| formula | symmetry | system | functional | remark | result | experiment |
|---|---|---|---|---|---|---|
| Ti₂Si₃C₅ | P3m1 | uniaxial [0001] strain of +1% | DFT-PBEsol | doubtful | static permittivity 18.3 | - |
| CsLuS₂ | R3̄m | - | DFT-PBE | - | lowest optical phonon at the zone centre (negative if imaginary) 53.02 cm⁻¹; mean electronic relative permittivity 5.078; long-wavelength refractive index (mean over directions) 2.253; birefringence (extraordinary less ordinary index) -0.145 | - |
| Ge₂SnN₄ | R3m | - | DFT-PBEsol | - | calculated smallest direct gap 0.714 eV | - |
| ordered AlP₀.₈Sb₀.₂ | I4̄ | - | HSE06@PBE | - | calculated smallest direct gap 2.332 eV | - |
| GaAl3P2As2 | R3m | - | rSCAN | - | calculated smallest direct gap 2.080 eV | - |
| ordered AlTe₀.₂₅Se₀.₂₅S₀.₅ | P3m1 | - | LAK | - | mean electron mass 0.70 m_e | - |
| RbTlTe | Pnma | - | DFT-HSE06 | - | calculated band gap 1.74 eV | - |
| ordered Cd₀.₇₅Zn₀.₂₅Se | Pc | - | DFT (LDA) | - | mean electron mass 0.04 m_e | - |
| Rb₂La₂Sb₂O | Imm2 | - | MACE-MPA-0 (machine-learned potential) | - | lowest optical phonon at the zone centre (negative if imaginary) -82.65 cm⁻¹ | - |
| AgCrS₂ | R3m | (0001) biaxial strain, ε = -3% | PET-OMat-S (machine-learned potential) | - | energy relative to the unstrained cell 12.00 meV/atom; mean in-plane stress, positive in tension -3.577 GPa | - |
| La₂NiAlO₆ | P4/mmm | - | PET-OMat-S (machine-learned potential) | - | volume 11.3 Å³/atom | - |
| Co₂RhPt | P3m1 | - | DFT-PBE | - | net moment 1.06 μB/atom | - |
| Mn2Co4GeSb | R-3m | -1% biaxial strain in the (0001) plane | DFT-PBEsol | - | density of states within about 0.2 eV of the Fermi level 0.481 states/eV per atom; spin polarisation near the Fermi level 1.97 %; largest spin moment on one atom 3.068 μB | - |
| Na2MgC2O6 | R-3 | - | DFT-PBE | - | mean electron mass 1.17 m_e | - |
| Hf₂Zr₃VN₆ | C2 | uniaxial [010] strain of +1.5% | MACE-MPA-0 (machine-learned potential) | - | energy relative to the unstrained cell 2.383 meV/atom; uniaxial stress, positive in tension 4.361 GPa | - |
| K₂CoPtF₆ | P4/mmm | - | DFT-PBEsol | - | energy of formation -1.81 eV/atom | - |
| orthorhombic YCrO₃ | - | magnetic moments reversed on every other (110) plane | AM05 | doubtful: it includes the strain energy of another functional's geometry | energy relative to the ferromagnetic start -45.96 meV per Cr atom | - |
| ZrMo₂O₈ | - | 2D slab, +0.5% in-plane biaxial strain | DFT (LDA) | - | calculated smallest direct gap 3.206 eV | - |
| CaMgAsI | Pmm2 | - | PBE+SOC | - | energy of formation -0.96 eV/atom | - |
| anatase-type SnO2 | I41/amd | -1.2% biaxial strain in the (001) plane | revPBE+D3(BJ) | - | lowest optical phonon at the zone centre (negative if imaginary) 142.4 cm⁻¹; mean electronic relative permittivity 4.180; long-wavelength refractive index (mean over directions) 2.045 | unstrained SnO2 (rutile, P42/mnm): electronic permittivity = 4 (directional average); unstrained SnO2 (tetragonal, P42/mnm): refractive index = 1.997 (293 K) |
| Ag2PbSiS4 | C2/m | - | DFT-PBE | doubtful: the gap is so narrow that the bands may be inverted | mean electron mass 0.49 m_e | - |
| ScBiFe₂O₆ | R3 | - | DFT-PBE | - | density of states within about 0.2 eV of the Fermi level 0.515 states/eV per atom; spin polarisation near the Fermi level -99.99 %; largest spin moment on one atom 3.586 μB | - |
| FePtPdNi | Pmm2 | +1.2% biaxial strain in the (001) plane | DFT-PBE | - | net moment 1.13 μB/atom | - |
| TaNbO5 | Pmn21 | -1.5% biaxial strain in the (010) plane | DFT-PBEsol | - | energy relative to the unstrained cell 9.377 meV/atom; mean in-plane stress, positive in tension -6.864 GPa | - |
| LaPb₂TaO₆ | Amm2 | - | r2SCAN+rVV10 | - | energy of formation -2.47 eV/atom | - |
| ReSnS4 | - | sheet | PBEsol+SOC | - | work function 5.61 eV | - |
| GeSi3O8 | C2/m | +1% biaxial strain in the (100) plane | GW (G₀W₀@PBEsol) | - | calculated band gap 6.37 eV | - |
| LaCaAlTiO₆ | F4̄3m | - | DFT (LDA) | - | calculated band gap 2.93 eV | - |
| Ba₂Bi | I4/mmm | (001) biaxial strain, ε = +1% | DFT-PBE | - | lattice constant a 5.426 Å; lattice constant c 19.23 Å; density 5.675 g/cm³; mean distance to the nearest neighbour 3.637 Å; shortest distance from Ba to its first shell of neighbours 3.585 Å; longest distance from Ba to its first shell of neighbours 4.697 Å | - |
| MgCdZnO₃ | P3m1 | - | DFT-PBEsol | - | bulk modulus 117 GPa | - |
| TaMoCo₆ | P4/mmm | (001) biaxial strain, ε = +3% | DFT-PBE | - | volume 12.1 Å³/atom | - |
| metacinnabar (HgS) | - | - | DFT-PBEsol | - | elastic Debye temperature 165.4 K | HgS (phase not stated): Debye temperature = 152 K (calorimetric, extrapolated to 0 K) |